HSE06 predicts that Sr₆SSe₃Te₂ [C2/m, no. 12] (fixed Ba₆SSe₃Te₂ cell) has a calculated direct band gap of 2.859 eV.

HSE06 gives MgY2F8 [C2/m] (+1.5% uniaxial strain along [010]) a calculated direct band gap of 9.541 eV.